Calculated properties

We ran DFT-r2SCAN on Y3Ge7 (Cmmm) and found that its formation energy is -0.54 eV/atom. When SrBi2O6 (P-31m) is calculated with DFT-r2SCAN, the formation energy is -1.49 eV/atom.